| compound | case | method | Bader charge on the adsorbate (net) [e] | change in work function due to adsorption [eV] | upper end of the adsorbate's harmonic vibrational spectrum [cm^-1] |
|---|---|---|---|---|---|
| adsorbed N atom on CH₂CHCH₂-precovered Ru(0001), CH₂CHCH₂ precoverage 2.9 × 10¹⁴ cm⁻² | supercell area of 1.02 nm² | rev-vdW-DF2 | -0.90 | 0.06 | 539 |